First-principles data

Formula; Case; Theory; Remark; Result
β-Si3N4 (0001) with 6.0 NH2 and 6.0 NH per square nanometre, in which 4.0 NH2 per square nanometre have been exchanged for Cl; one impact of a neutral 25 eV Ar atom, incident along the normal, on a line that passes 1.45 Å from Cl 0.3 Å above the top and 1.65 Å from H 0.8 Å below the top, slab at 0 K, depths below the host's highest atom, negative above it; r2SCAN molecular dynamics; one trajectory, not a mean; "gain in potential energy (at 303.1 fs) 7.37 eV; gain in potential energy (at 465 fs) 4.05 eV"
Si(100)-(2×1), with one F on each dimer atom; one impact of a neutral 5 eV Cl atom, incident along the normal, aimed at a point 0.1 Å from the highest Si atom, on a line that passes 0.59 Å from F 1.5 Å above the top and 0.10 Å from Si at the top, slab at 0 K, depths below the host's highest atom, negative above it; r2SCAN molecular dynamics; one trajectory, not a mean; "gain in potential energy (at 1.3 fs) -0.12 eV; gain in potential energy (at 13.2 fs) -0.08 eV; gain in potential energy (at 25.4 fs) 0.53 eV; gain in potential energy (at 35.5 fs) 1.79 eV; gain in potential energy (at 42.6 fs) 1.22 eV; gain in potential energy (at 67.6 fs) 0.51 eV"